First-principles data

formula, space group, method, remark, calculated band gap [eV]
NbS8TaTiZr, P2/m, PBE+D3(BJ), -, 0.00
F3LiMn, P2_13, PW91, not the ground state, 1.82